Simulation summary

Compound & Case & Method & Remark & Result \\
\hline
MoO2Cl2 adsorbed on hydroxylated monoclinic ZrO2(001), with 7.5 bridging OH per nm² & coverage 0.93 per nm², intact & HSE06-D3//r²SCAN+rVV10 & not checked against measurements; partly dissociated, with a bond stretched by over 18%; distant slab atoms move, so it may depend on the cell's size & electronic adsorption energy ΔE$_{ads}$, exothermic negative -2.10 eV \\
C$_{2}$H$_{2}$ on η2-CuAl(001), Al/Cu termination, axes chosen so that b < c < a & - & r²SCAN+rVV10//rev-vdW-DF2 & the same calculation in rev-vdW-DF2 missed its lab check & adsorbate binding energy (negative = attractive) -2.07 eV; formation energy referenced to gas-phase CH$_{4}$ and H$_{2}$ 2.84 eV \\
HF adsorbate on RuSi(110) in the CsCl structure, terminated by both Ru and Si, carrying 10.3 preadsorbed F per nm² & 0.97 nm² surface supercell & optB88-vdW//rev-vdW-DF2 & the same calculation in rev-vdW-DF2 missed its lab check on clean surfaces; the surface itself rearranges; the layer rearranges into a lower form than its reference; the layer has a lower arrangement that the search missed; the search may have missed a lower arrangement of the layer; may include a further rebuilding of the surface; the layer is metastable & adsorbate binding energy (negative = attractive) -0.59 eV \\
InMe3 adsorbed on Si(111), with one OH on each top Si atom & coverage 0.87 per nm², intact & HSE06-D3//r²SCAN+rVV10 & not checked against measurements; an idealized termination; at best metastable, as a reacted form is lower in r2SCAN+rVV10 & electronic adsorption energy ΔE$_{ads}$, exothermic negative -0.85 eV \\
H$_{2}$O$_{2}$ adsorbed on the (111) face of iridium after preadsorption of 1.9 C5H4CH3 groups per nm² & 1.61 nm² surface supercell & rev-vdW-DF2 & this method missed its lab check on clean surfaces & adsorbate binding energy (negative = attractive) -0.70 eV \\
N2O adsorbed on Mo(110) precovered with 1.1 PhMe per nm² & 1.75 nm² surface supercell & RPBE//rev-vdW-DF2 & the same calculation in rev-vdW-DF2 missed its lab check on clean surfaces; an adsorbed state may be short-lived; it may split as it lands & adsorbate binding energy (negative = attractive) -1.52 eV \\
Al(MeC(NMe)2)Cl$_{2}$ adsorbed on Al-terminated Ni$_{2}$Al$_{3}$(10$\bar{1}$1) & Me-amd: N,N'-dimethylacetamidinate & r²SCAN+rVV10//rev-vdW-DF2 & the same calculation in rev-vdW-DF2 missed its lab check & adsorbate binding energy (negative = attractive) -2.88 eV; formation energy (reference states: Al(s), CH$_{4}$(g), NH$_{3}$(g), HCl(g), H$_{2}$(g)) -1.48 eV \\
Ru(dmpd)2 adsorbed on Ru(0001) & dmpd: 2,4-dimethylpentadienyl & r²SCAN+rVV10//rev-vdW-DF2 & the same calculation in rev-vdW-DF2 missed its lab check & adsorbate binding energy (negative = attractive) -1.95 eV \\
AlH(CH$_{3}$)$_{2}$ on Al-terminated Al$_{3}$Ta(110) with 17.2 preadsorbed Al atoms per nm² & 1.4 nm² surface supercell & rev-vdW-DF2 & this method missed its lab check on clean surfaces & adsorbate binding energy (negative = attractive) -1.15 eV; change in E$_{ads}$ with respect to the pristine surface (positive = less strongly bound) 0.55 eV \\
Al(N(CH$_{3}$)$_{2}$)2(EtCp) adsorbate on the Al/Ru-terminated RuAl(110) surface & - & RPBE//rev-vdW-DF2 & the same calculation in rev-vdW-DF2 missed its lab check; an adsorbate's ring lies on the surface, and has nearly left its metal & adsorbate binding energy (negative = attractive) -1.11 eV; ΔE$_{form}$ (ref. Al(s), CH$_{4}$(g), NH$_{3}$(g), H$_{2}$(g)) 11.37 eV \\
acetic acid adsorbed on amorphous Ta2O5 with 4.7 OH per nm² & molecular adsorption, coverage 0.79 nm⁻² & HSE06-D3//r²SCAN+rVV10 & not checked against measurements; one small patch, and a learned potential made the glass; the surface is metastable, as it has a lower form; at best metastable, as a reacted form is lower in r2SCAN+rVV10 & electronic adsorption energy ΔE$_{ads}$, exothermic negative -1.29 eV \\
SiH3CH3 adsorbed on Si-terminated IrSi(011) (axes b < a < c) precovered with 4.4 PF3 per nm² & 1.57 nm² surface supercell & r²SCAN+rVV10//rev-vdW-DF2 & the same calculation in rev-vdW-DF2 missed its lab check on clean surfaces & adsorbate binding energy (negative = attractive) -0.30 eV \\